Simulation summary

According to DFT (r2SCAN), tetragonal Rb2PdH4(100) (space group P4_2/mnm) (H-terminated, with Rb2PdH2 beneath) has a surface formation energy of 0.21 J m-2.